Calculated properties

| crystal | symmetry | case | method | remark | surface energy [J/m²] |
|---|---|---|---|---|---|
| TiRuO3 | P21/m | (001) surface, 13.4 Å film | GGA-PBEsol | - | 0.80 |
| In₂B₂PAs₃(010) slab | Cm | 5.6 Å film | PET-OMat-S (machine-learned potential) | - | 0.22 |
| Mg₄MnSTe₄(100) slab | I4̄ | 14.7 Å film | r²SCAN | doubtful: it includes the strain energy of another functional's geometry | 0.71 |
| Ta2NbGe2 | P4/mbm | (100) surface, 6.8 Å film | r²SCAN | - | 2.26 |
| Cr₅MnRh₆(010) slab | Cmmm | 5.6 Å film | GGA-PBEsol | not the ground state; doubtful | 3.10 |
| RuCu2Al6 | P-3m1 | (11-20) surface, 8.1 Å film | optB88-vdW | doubtful: it includes the strain energy of another functional's geometry | 1.39 |
| TaNb2Mo3 | Cmmm | (010) surface, 9.2 Å film | HSE | doubtful: it includes the strain energy of another functional's geometry | 2.69 |
| Ru₃Ni(112̄0) slab | P6̄m2 | 8.0 Å film | optB86b-vdW | doubtful: it includes the strain energy of another functional's geometry | 3.45 |
| Sc₄Ge₂O(100) slab | I4/mmm | 4.1 Å film | DFT-LDA | doubtful: it includes the strain energy of another functional's geometry | 1.45 |
| RbHgBr₃(001) slab | C2/m | 10.2 Å film | SevenNet-0 (machine-learned potential) | - | 0.06 |
| ordered Sr₀.₅Ca₁.₅Ge(110) slab | Pmc2₁ | 8.5 Å film | PET-OMat-S (machine-learned potential) | - | 0.63 |
| RaAs₂O₆(101̄1) slab | P3̄1m | 10.4 Å film | rMS-RPBEl | doubtful: it includes the strain energy of another functional's geometry | 0.36 |